First-principles data

RPBE run on the Σ3 (111)[1-10] symmetric tilt grain boundary in fcc Cu, pulled along its normal at 0 K with the lateral lattice held, 12-site bicrystal 2.5 Å across at its narrowest with boundaries 12 Å apart, 450 eV cutoff, strain counted from the clean bicrystal's length, tension positive finished: tensile stress at 0% strain = -1.0 GPa, tensile stress at 3% strain = 5.3 GPa, tensile stress at 6% strain = 9.9 GPa, tensile stress at 9% strain = 13.1 GPa, tensile stress at 12% strain = 15.6 GPa, tensile stress at 15% strain = 17.4 GPa
DFT (r2SCAN) run on bcc Mo Σ9(114)[1-10] symmetric tilt grain boundary containing interstitial H, 1 H/(0.21 nm² GB), tension ⊥ GB, T = 0 K, fixed lateral cell, 36-site bicrystal, min. width 4.5 Å, GB–GB distance 14 Å, ε vs. clean bicrystal length, tension > 0 finished: tensile stress at 0% strain = -1.5 GPa, tensile stress at 3% strain = 8.9 GPa, tensile stress at 6% strain = 17.4 GPa, tensile stress at 9% strain = 23.7 GPa, tensile stress at 12% strain = 27.7 GPa, tensile stress at 13.5% strain = 27.8 GPa
RPBE run on Hg substituting for Al at the Σ7 (321)[-111] symmetric tilt grain boundary in fcc Al, 1 Hg/(0.30 nm² GB), tension ⊥ GB, T = 0 K, fixed lateral cell, 52-site bicrystal, min. width 4.9 Å, GB–GB distance 14 Å, ε vs. clean bicrystal length, tension > 0 finished: tensile stress at 0% strain = -1.4 GPa, tensile stress at 3% strain = 1.1 GPa, tensile stress at 6% strain = 2.8 GPa